DFT results

Ti6IrPd in Pm-3, Co substituting for Ir, 1 in 4 | HSE06 hybrid DFT | energy of substitution: 2.91 eV
intermetallic Nb3Au in P4/mmm, cadmium-on-gold substitution, 1 in 8 | HSE06 hybrid DFT (remark: doubtful: it includes the strain energy of another functional's geometry) | energy of substitution: 0.72 eV
chalcopyrite ZnSnAs2, lead-on-tin substitution, 1 in 8 | SG4 | energy of substitution: 0.75 eV
ordered Cu2Te0.5Se2.5 in Pmmn, bismuth-on-selenium substitution (next to 4 Cu), 1 in 20 | r2SCAN meta-GGA | energy of substitution: 1.09 eV
yttrium zirconium nitride YZr2N3 in I4/mmm, oxygen-on-nitrogen substitution (next to 1 Y and 5 Zr), 1 in 15 | r2SCAN+rVV10 (remark: doubtful) | energy of substitution: -1.69 eV
intermetallic MnCoPtZn in F-43m, gallium-on-cobalt substitution, 1 in 8 | GGA-PBEsol | energy of substitution: -0.19 eV
gamma-GaSe in R3m, Cr substituting for Ga (site 1 of 2), 1 in 14 | r2SCAN+rVV10 | energy of substitution: 1.67 eV
wurtz-stannite Cu2CdSiSe4, tin-on-silicon substitution, 1 in 4 | HSE06 hybrid DFT (remark: doubtful: it includes the strain energy of another functional's geometry) | energy of substitution: 0.42 eV
ordered ZnSe0.5Te0.5 in Cm, sulfur-on-tellurium substitution (site 2 of 3), 1 in 9 | HSE06 hybrid DFT (remark: doubtful: it includes the strain energy of another functional's geometry) | energy of substitution: -0.52 eV
Pd20Te7 in R-3, Se substituting for Te (12-fold site), 1 in 14 | r2SCAN meta-GGA (remark: doubtful: it includes the strain energy of another functional's geometry) | energy of substitution: 0.73 eV
intermetallic Mg5PdAl in P4/mmm, copper-on-magnesium substitution (14-fold site), 1 in 20 | r2SCAN meta-GGA | energy of substitution: 0.46 eV
fluorite-type PtSn2 in Fm-3m, vanadium-on-platinum substitution, 1 in 8 | revTPSS (remark: doubtful: it includes the strain energy of another functional's geometry) | energy of substitution: 1.84 eV
intermetallic Mg2WRh3 in P4/mmm, ruthenium-on-rhodium substitution (next to 8 Mg and 4 Rh), 1 in 12 | r2SCAN+SOC | energy of substitution: 1.49 eV
β-Ti3Au, cobalt-on-titanium substitution, 1 in 24 | r2SCAN+rVV10 | energy of substitution: 0.57 eV
zirconium telluride Zr5Te4 in I4/m, sodium-on-zirconium substitution (12-fold site), 1 in 15 | GGA-PBEsol | energy of substitution: 1.95 eV
intermetallic Pd3Al in I4/mcm, germanium-on-aluminum substitution, 1 in 8 | optB88-vdW (remark: doubtful: it includes the strain energy of another functional's geometry) | energy of substitution: 0.97 eV
InGa3PAs3 in P1, Sn substituting for Ga (next to 3 As and 1 P), 1 in 12 | r2SCAN+rVV10 (remark: doubtful) | energy of substitution: 1.46 eV
magnesium ruthenium germanide MgRu2Ge2 in P4/mbm, platinum-on-ruthenium substitution, 1 in 12 | BEEF-vdW (remark: doubtful: it includes the strain energy of another functional's geometry) | energy of substitution: 0.02 eV
α-CuInSe2, tellurium-on-indium substitution, 1 in 8 | GGA-PBEsol | energy of substitution: 2.45 eV
intermetallic AgCuIn4 in Fmmm, platinum-on-copper substitution, 1 in 4 | r2SCAN meta-GGA | energy of substitution: -1.51 eV
intermetallic Ba6Pt2PdAu in R3, copper-on-platinum substitution (site 1 of 2), 1 in 6 | GGA-PBEsol | energy of substitution: 1.71 eV
lanthanum palladium silver silicide La2Pd4AgSi3 in P-4m2, aluminum-on-silicon substitution (4-fold site), 1 in 12 | r2SCAN meta-GGA | energy of substitution: -0.16 eV
strontium manganese nickel germanide Sr2MnNi3Ge4 in C222, iron-on-nickel substitution (5-fold site), 1 in 9 | GGA-PBEsol (remark: doubtful: it relaxed to a cell whose proportions differ from the given one's by over 8%) | energy of substitution: 1.03 eV
hafnium tungsten titanium silicide Hf3W2Ti3Si8 in Pm, nickel-on-silicon substitution (site 8 of 8), 1 in 16 | r2SCAN meta-GGA (remark: doubtful: the cell may not be fully relaxed) | energy of substitution: 0.01 eV
intermetallic Ca2Zn4InGa3 in C222, tin-on-zinc substitution (site 1 of 3), 1 in 12 | r2SCAN+SOC | energy of substitution: 0.10 eV
CrHfCN in P4/mmm, titanium-on-hafnium substitution, 1 in 8 | HSE06 hybrid DFT | energy of substitution: -0.11 eV
intermetallic Ba2Bi in I4/mmm, tin-on-bismuth substitution, 1 in 10 | rev-vdW-DF2 (remark: doubtful: it includes the strain energy of another functional's geometry) | energy of substitution: 0.64 eV
TiO2-II, lanthanum-on-titanium substitution, 1 in 8 | HSE06 hybrid DFT | energy of substitution: 3.21 eV
HfTaCN in P3m1, oxygen-on-carbon substitution, 1 in 9 | HSE06 hybrid DFT | energy of substitution: -2.15 eV
iron aluminum silicide Fe3Al2Si3 in P-1, hafnium-on-iron substitution (12-fold site), 1 in 12 | r2SCAN meta-GGA | energy of substitution: 3.42 eV
RbKPb2I6 in R3, Te substituting for I (site 1 of 2), 1 in 18 | HSE06 hybrid DFT | energy of substitution: 1.98 eV
ordered Hf0.5Ti0.5Ga in P4/mmm, scandium-on-hafnium substitution, 1 in 8 | HSE06 hybrid DFT | energy of substitution: -0.15 eV